## the reaction Rh(acac)(cod)* → Rh(cod)* + acac* on Rh(111) precovered with 10.2 Si per nm², 1.57 nm² cell, acac: acetylacetonate, cod: 1,5-cyclooctadiene
harmonic transition-state theory on rev-vdW-DF2 results
remark: this method missed its lab check on clean surfaces' barriers; only an estimate, as no saddle converged; may be too fast, as any rise to the separated fragments isn't counted
log10 of the reactive sticking coefficient at 300 °C: 0.0

## reaction Mo(CH2CHCH2)Cp(CO)2* → MoCp(CO)2* + CH2CHCH2* on Mo(110) precovered with 9.1 CO per nm², surface cell area 1.75 nm²
harmonic transition-state theory on optB88-vdW//rev-vdW-DF2 results
remark: the same calculation in rev-vdW-DF2 missed its lab check on clean surfaces' barriers; the barrier may be far too high, as the path may not begin at the reactant's lowest pose; any barrier to entering the layer is left out; may be too fast, as any rise to the separated fragments isn't counted
log10 of the reactive uptake coefficient at 300 °C, excluding site blocking by the layer: 0.0

## reaction Ru(cymene)(chd)* → Ru(cyclo[CH2CHCHCHCHCH])(cymene)* + H* on Ru(10-15) precovered with 5.9 NH per nm², 1.69 nm² cell, chd: 1,3-cyclohexadiene, cymene: p-cymene
harmonic transition-state theory on r2SCAN+rVV10//rev-vdW-DF2 results
remark: the same calculation in rev-vdW-DF2 missed its lab check on clean surfaces' barriers; the layer rearranges into a higher form than its reference, and a lower one may exist; the search may have missed a lower arrangement of the layer; may be too fast, as any rise to the separated fragments isn't counted
log10 of the reactive uptake coefficient at 300 °C, excluding site blocking by the layer: 0.0

## the reaction Ir(C2H4)2(acac)* → Ir(CH3C(O)CC(CH3)O)(C2H4)2* + H* on Ir(211) precovered with 4.4 Al per nm², 1.82 nm² cell, acac: acetylacetonate
harmonic transition-state theory on optB88-vdW//rev-vdW-DF2 results
remark: the same calculation in rev-vdW-DF2 missed its lab check on clean surfaces' barriers; the barrier may be far too high, as the path may not begin at the reactant's lowest pose; may be too fast, as any rise to the separated fragments isn't counted
log10 of the reactive sticking coefficient at 300 °C: 0.0